crystal & case & method & remark & core-level Co 2p3/2 binding energy (from the Fermi level, calibrated to one measured line) [eV] \\
\hline
uncovered (0001) face of cobalt & surface Co atom (bonded to 9 Co, and to O of the adsorbate; 0.2 Å above the adsorbate-free surface's top heavy atom; one of 2 alike) beside intact adsorbed O3, coverage 1.19 per nm² & RPBE ΔSCF on r2SCAN+rVV10 geometries & its calibration, in a metal, may not carry over; at best metastable, as a reacted form is lower; about the mean of a spin-split line & 778.37 \\
clean CoSi$_2$(111) with the surface stacking sequence Si/Co/Si & surface Co atom (bonded to 7 Si, and to I of the adsorbate; 0.6 Å below the adsorbate-free surface's top heavy atom) beside reacted TiI4 (split into I3Ti (on Co and Si) and I (on Co and Si)), coverage 0.91 per nm² & r2SCAN ΔSCF on r2SCAN+rVV10 geometries & its lab check passed, but had no case like this; its calibration, in a metal, may not carry over; other products may be lower & 778.35 \\